NaScCl4 (Pbcn) was studied in r2SCAN+rVV10, where its formation energy equals -2.39 eV/atom.
cubic MoW (Fd-3m) was studied in r²SCAN, where its formation energy equals 0.00 eV/atom.
monoclinic PRhSb (P2_1/c) was studied in r²SCAN, where its formation energy equals -0.63 eV/atom.
orthorhombic AgHfS4Sc (Imma) was studied in r²SCAN, where its formation energy equals -1.62 eV/atom.
monoclinic As4Ba2CaGa2 (C2/m) was studied in r2SCAN+rVV10, where its formation energy equals -1.07 eV/atom.
monoclinic STeZn2 (Cm) was studied in r²SCAN, where its formation energy equals -0.72 eV/atom.
rhombohedral KLaO2 (R-3m) was studied in r²SCAN, where its formation energy equals -2.87 eV/atom.
monoclinic Cu2O10P2U (C2/m) was studied in r²SCAN, where its formation energy equals -2.23 eV/atom.
Within r²SCAN, Sr3V2O8 (R-3m) is found to have a formation energy of -3.12 eV/atom.
monoclinic NH4Fe(HCO2)Cl2 (C2/c) was studied in r2SCAN+U+rVV10, where its formation energy equals -0.93 eV/atom.
Within r2SCAN+rVV10, orthorhombic Ag3NbSe2Te2 (Cmm2) is found to have a formation energy of -0.35 eV/atom.
hexagonal AlCOSc (P6_3mc) was studied in r²SCAN, where its formation energy equals -1.93 eV/atom.
Within r²SCAN, NaHgF3 (P213) is found to have a formation energy of -2.13 eV/atom.
rhombohedral GeSc2Se (R-3m) was studied in r²SCAN, where its formation energy equals -1.42 eV/atom.
Within r²SCAN, delafossite CuRhO2 (R-3m) is found to have a formation energy of -0.80 eV/atom.
monoclinic InRb2Sc2Te6 (C2/m) was studied in r2SCAN+rVV10, where its formation energy equals -1.09 eV/atom.
monoclinic S6Sc3Y (P2_1/m) was studied in r²SCAN, where its formation energy equals -2.23 eV/atom.
orthorhombic GaNd3O6 (Cmc2_1) was studied in r²SCAN, where its formation energy equals -3.29 eV/atom.
Ag2SnTeS2 (Cmc21) was studied in r2SCAN+rVV10, where its formation energy equals -0.22 eV/atom.
Within r2SCAN+U, monoclinic BaNiO8S2 (C2/m) is found to have a formation energy of -2.02 eV/atom.
orthorhombic Ba4InNbO8 (Cmmm) was studied in r²SCAN, where its formation energy equals -2.90 eV/atom.
SrIr2O6 (P-31m) was studied in r²SCAN, where its formation energy equals -1.40 eV/atom.
monoclinic GaMoO3 (C2/c) was studied in r2SCAN+U, where its formation energy equals -1.97 eV/atom.
Within r²SCAN, orthorhombic MnN3Th2 (Immm) is found to have a formation energy of -1.56 eV/atom.
Within r2SCAN+U, monoclinic Gd5O12V2 (C2) is found to have a formation energy of -3.43 eV/atom.
tetragonal O8SrTe3 (P4_2/m) was studied in r²SCAN, where its formation energy equals -1.53 eV/atom.
Within r²SCAN, triclinic Rb2Mg(H2P2O7)2·2H2O (P-1) is found to have a formation energy of -1.98 eV/atom.
Within r²SCAN, monoclinic Ba3O6Ta (C2/m) is found to have a formation energy of -2.92 eV/atom.
Within r2SCAN+rVV10, AgSbSeS (R3m) is found to have a formation energy of -0.12 eV/atom.
monoclinic Bi3O9SbTi (P2_1) was studied in r²SCAN, where its formation energy equals -1.84 eV/atom.
GdOBr (P4/nmm) was studied in r2SCAN+rVV10, where its formation energy equals -3.22 eV/atom.
tetragonal Ge3Sn (P-4m2) was studied in r²SCAN, where its formation energy equals 0.05 eV/atom.